According to HISS, a (11-20) slab of Ti3MgO6 [R-3] (7.7 Å film) has an ionisation energy of 5.1 eV.
At the r²SCAN level, a (0001) slab of trigonal InNa3Cl6 (12.4 Å film) shows an ionisation energy of 8.7 eV.
According to SCAN, the (100) surface of CaO2 [Pna21] (14.0 Å film) has an ionisation energy of 4.3 eV.
According to LDA, a (110) slab of PbSrSe2 [P4/mmm] (9.2 Å film) has an ionisation energy of 4.6 eV.